Simulation summary

NbO₆Sr₂Ti [#123], uniaxially strained by +1% along [100] / PET-MAD-S 1.6 (machine-learned potential) / strain-induced change in total energy 1.177 meV/atom / uniaxial normal stress (compression negative) 2.971 GPa
AuCuNi₄Sn₂ [#166], (101̄0) in-plane biaxial strain of -3.6%, no out-of-plane cell relaxation / PET-OMat-S (machine-learned potential) / strain-induced change in total energy 42.84 meV/atom / mean in-plane stress (negative in compression) -15.05 GPa
Fe2AsI, sheet, +1% uniaxial strain in its plane, at right angles to a shortest lattice vector / PET-OMat-S (machine-learned potential) / strain-induced change in total energy 0.311 meV/atom / σ2D (uniaxial, tensile positive) 0.308 N/m
Ba2ZrTiO6 [Fm-3m], +0.5% uniaxial strain along [110] / DFT-PBEsol / strain-induced change in total energy 0.269 meV/atom / uniaxial normal stress (compression negative) 1.280 GPa
Hg5Zn3S7Se [P3m1], -0.5% biaxial strain in the (11-20) plane / PET-MAD-S 1.6 (machine-learned potential) / strain-induced change in total energy 0.310 meV/atom / mean in-plane stress (negative in compression) -0.427 GPa
ordered Sn₀.₅Ge₀.₅O₂ [#14], -0.5% biaxial strain parallel to (001) / PET-MAD-S 1.6 (machine-learned potential) / strain-induced change in total energy 0.613 meV/atom / mean in-plane stress (negative in compression) -1.863 GPa
wurtzite zinc monoxide [#186], +1.5% biaxial strain parallel to (0001) / PET-MAD-S 1.6 (machine-learned potential) / strain-induced change in total energy 3.791 meV/atom / mean in-plane stress (negative in compression) 3.321 GPa
GeN₂OSi [#4], +2.4% biaxial strain parallel to (001) / PET-OMat-S (machine-learned potential) / strain-induced change in total energy 12.10 meV/atom / mean in-plane stress (negative in compression) 5.923 GPa
Co₃Cu₂Ni [#8], uniaxially strained by -1% along [010] / MACE-MPA-0 (machine-learned potential) / strain-induced change in total energy 0.883 meV/atom / uniaxial normal stress (compression negative) -2.546 GPa
InKSe₂ [#122], -1% biaxial strain parallel to (001) / PET-OMat-S (machine-learned potential) / strain-induced change in total energy 0.713 meV/atom / mean in-plane stress (negative in compression) -0.313 GPa
rubidium auride (RbAu) [#221], +1.5% biaxial strain parallel to (001) / RPBE / strain-induced change in total energy 1.104 meV/atom / mean in-plane stress (negative in compression) 0.297 GPa
ordered Sn₀.₅Si₀.₅O₂ [#3], +1% biaxial strain parallel to (001) / rigid-ion Morse (force field) / strain-induced change in total energy 0.292 meV/atom / mean in-plane stress (negative in compression) 0.283 GPa
ClNPt₂ [#115], -0.8% biaxial strain parallel to (001) / DFT-PBE / strain-induced change in total energy 1.048 meV/atom / mean in-plane stress (negative in compression) -1.185 GPa
Sr3Ru2O7 [I4/mmm], -3.6% uniaxial strain along [001] / MACE-MPA-0 (machine-learned potential) / strain-induced change in total energy 7.424 meV/atom / uniaxial normal stress (compression negative) -4.914 GPa
Hf₂NbSc [#25], -3% biaxial strain parallel to (001) / SevenNet-0 (machine-learned potential) (remark: doubtful: it relaxed to a cell whose proportions differ from the given one's by over 8%) / strain-induced change in total energy 6.797 meV/atom / mean in-plane stress (negative in compression) -1.466 GPa
K2Te [Fm-3m], +6.75% shear strain between [001] and [110] / DFT (LDA) / strain-induced change in total energy 4.325 meV/atom / shear stress σs 0.494 GPa